Calculated properties

Compound; System; Method; Remark; Mean bond length of surface nitrogen with 4 cation neighbours [Å]; Average Bader charge of 4-fold coordinated surface N [e]; Mean cation–NH2 bond distance for 2-fold coordinated NH2 at the surface [Å]; Average Bader charge on surface NH2 groups coordinated to 2 metal atoms [e]; Mean bond length of surface oxygen with 2 cation neighbours [Å]; Average Bader charge of 2-fold coordinated surface O [e]
freestanding ZrO2 membrane with (110) faces and 6 cation layers, derived from the tetragonal P42/nmc polymorph; orientation given for a 3.6 × 3.6 × 5.2 Å bulk cell, each surface with 2 NH in place of 2 O per 26 Å²; r²SCAN+rVV10; "not checked against measurements; it may have no barrier to the lower form; only metastable"; 2.17; -1.66; 2.40; -0.68; 2.04; -1.30